{"compound": "Hf(C5H5)(NMe2)3 on clean aluminum (111)", "system": "intact molecule, surface coverage 0.91 nm^-2", "method": "r2SCAN+rVV10", "minimum N-Al distance between adsorbate N and surface Al [Å]": 2.06, "largest change in Hf-N bond length on adsorption [Å]": 0.234, "largest change in Hf-C bond length on adsorption [Å]": -0.062, "largest change in C-N bond length on adsorption [Å]": 0.039}
{"compound": "Ru(Me-amd)2(CO)2 adsorbed on Al-terminated RuAl(100) precovered with 1.9 Me-amd per nm²", "system": "1.61 nm² cell, Me-amd: N,N'-dimethylacetamidinate", "method": "rev-vdW-DF2", "nearest surface Al distance from adsorbate N [Å]": 1.98, "nearest surface Al distance from adsorbate O [Å]": 2.01, "nearest surface Al distance from adsorbate C [Å]": 2.05, "d_max(Ru-N) within the adsorbate [Å]": 2.13, "d_max(C-N) within the adsorbate [Å]": 1.46, "d_max(C-C) within the adsorbate [Å]": 1.51}
{"compound": "CH3N(CH3)CH2CH2N/Ni2Al3(10-11) (Al-terminated)", "method": "rev-vdW-DF2", "nearest surface Al distance from adsorbate N [Å]": 1.94, "d_max(C-N) within the adsorbate [Å]": 1.49, "intra-adsorbate C–C bond length [Å]": 1.52}
{"compound": "HNMe2 adsorbed on chlorinated α-Al2O3(0001), with 5.1 terminal Cl and 5.1 bridging OH per nm²", "system": "coverage 0.73 per nm², intact", "method": "r2SCAN+rVV10", "remark": "distant slab atoms move, so it may depend on the cell's size; at best metastable, as a reacted form is lower in r2SCAN+rVV10", "minimum N-Al distance between adsorbate N and surface Al [Å]": 2.06, "largest change in C-N bond length on adsorption [Å]": 0.038, "largest change in C-H bond length on adsorption [Å]": -0.014, "largest change in N-H bond length on adsorption [Å]": 0.010}